Simulation summary

Task: estimate the r2SCAN meta-GGA result for Ti₂SbP (P6₃/mmc).
Answer: formation energy per atom -1.01 eV/atom

Task: estimate the r2SCAN meta-GGA result for Ti₂Mn₃Si (P6₃/mmc).
Answer: B0 107 GPa

Task: estimate the r²SCAN+rVV10 result for AlSiTe (R3̄m).
Answer: total magnetic moment per atom 0.00 μ_B/atom

Task: estimate the r²SCAN+U+rVV10 result for ScVO3 (Pnma).
Answer: D_calc 4.66 g cm⁻³ and formation energy ΔEcp relative to the most competing phases 27 meV per atom

Task: estimate the r2SCAN meta-GGA result for Ti₃Ta₂B₆ (Cmmm).
Answer: volume per atom 10.2 Å³ per atom

Q: What does HSE06 hybrid DFT give for LiC₃O₃N₃H₃Cl (R3m)?
A: The calculated lowest direct bandgap is 6.45 eV.

Q: What does r²SCAN+DMFT at 600 K with a fixed double counting, paramagnetic give for W₃Mn₂₀C₆ (R3̄m)?
A: The paramagnetic DMFT band gap is 0.0 eV, the largest instantaneous local magnetic moment along one axis from DMFT is 2.32 Bohr magnetons and the maximum persistent local magnetic moment along one axis in the paramagnetic state (DMFT) is 1.20 Bohr magnetons.

Task: estimate the r2SCAN meta-GGA result for the (001) surface of YAu₃Ga₂ (C2/m).
Answer: work function φ 4.43 eV

Q: What does r2SCAN meta-GGA give for the (112) surface of TiMnPt₂ (I4/mmm)?
A: The surface formation energy is 1.73 J m⁻².

Task: estimate the r2SCAN meta-GGA result for orthorhombic CaFeO₃ (remark: the magnetic order is undecided).
Answer: magnetisation μ0M 0.86 T, absolute spin polarisation at the Fermi level 2 % and energetic preference for ferromagnetism over the lowest-lying alternative ordering 1 meV per magnetic atom

Task: estimate the PBEsol+DMFT at 600 K with a fixed double counting, paramagnetic result for Ti₄MoC₅ (R3̄m).
Answer: paramagnetic DMFT band gap 0.0 eV, m*/m_band (DMFT) 1.07, Sommerfeld constant per formula unit calculated within DMFT 5.5 mJ/(mol K²), DMFT instantaneous local magnetic moment 1.729 Bohr magnetons and long-time local moment from DMFT 0.07 Bohr magnetons

Task: estimate the r2SCAN meta-GGA result for the (12-30) surface of Nb3Te4 (P63/m).
Answer: surface formation energy 0.59 J m⁻²